DFT results

When Re2Rh2Ir [R3m] is calculated with DFT (r2SCAN), the bulk modulus K is 344 GPa.

We ran r2SCAN+rVV10 on SbO2F [Cmc21] and found that its bulk modulus K is 64 GPa.

When Na2Al2O(BO3)2 [Cm] is calculated with r2SCAN+rVV10, the bulk modulus K is 41 GPa.

When RuFeP [Pnma] (NSP calculation) is calculated with DFT (r2SCAN), the bulk modulus K is 277 GPa.

We ran DFT (r2SCAN) on Hf2Co3BeSi4 [P-4m2] and found that its bulk modulus K is 191 GPa.

When MoIr3 [Pm-3m] is calculated with DFT (PBE), the bulk modulus K is 335 GPa.

We ran DFT (r2SCAN) on BeCu4Ti [P-6m2] and found that its bulk modulus K is 150 GPa.

When NaSbF6 [Fm-3m] is calculated with DFT (r2SCAN), the bulk modulus K is 26 GPa.

When Mo3BaS3 [P63/m] is calculated with DFT (r2SCAN), the bulk modulus K is 66 GPa.

We ran DFT (PBE) on Hf2Tb3B10 [P6/mmm] and found that its bulk modulus K is 194 GPa.

We ran r2SCAN+rVV10 on GdSb2 [Cmce] and found that its bulk modulus K is 64 GPa.

When Ni2MgSc [Fm-3m] is calculated with DFT (r2SCAN), the bulk modulus K is 108 GPa.

When PtLaB [I41md] is calculated with DFT (r2SCAN), the bulk modulus K is 123 GPa.

When Cd2CN2Br2 [C2/m] is calculated with DFT (r2SCAN), the bulk modulus K is 21 GPa.

When FeCrO2(OH)2 [P21/c] is calculated with r2SCAN+rVV10, the bulk modulus K is 190 GPa.

We ran DFT (r2SCAN) on V [Im-3m] (NSP calculation) and found that its bulk modulus K is 194 GPa. Measurements on V (bcc, Im-3m) find a bulk modulus of 161.9 GPa.

We ran r2SCAN+rVV10 on K2V3O8 [P4bm] and found that its bulk modulus K is 45 GPa.

When VIrO4 [P-421m] is calculated with DFT (PBE), the bulk modulus K is 239 GPa.

When BiAgLaSb [P4/nmm] is calculated with DFT (r2SCAN), the bulk modulus K is 60 GPa.

When ZnCuLa [Pnma] is calculated with DFT (PBE), the bulk modulus K is 57 GPa.

We ran DFT (r2SCAN) on Ir2CrMnO5F3 [Pmn21] and found that its bulk modulus K is 182 GPa.

When ordered Hf0.5Zr0.5B4 [Amm2] is calculated with DFT (r2SCAN), the bulk modulus K is 244 GPa.

When ScCoGa5 [P4/mmm] is calculated with DFT (r2SCAN), the bulk modulus K is 105 GPa.

When BeZrC [P-6m2] is calculated with DFT (r2SCAN), the bulk modulus K is 217 GPa.